DFT results

Crystal; Symmetry; System; Method; Remark; ⁹¹Zr Fermi contact term A_iso [MHz]
monoclinic ZrO2; P2_1/c; pair made of a hydrogen interstitial and a lanthanum-on-zirconium substitution, charge +1, spin 1/2, about C1 symmetry, nucleus: Zr with 7 O at 2.03 to 2.45 Å, 2.06 Å from the atom with the most spin; PBEsol on HSE06 geometries; "a lower, rearranged state exists; the isotropic part is numerically unsure by about 3 MHz; the isotropic part lacks core polarization"; 9.23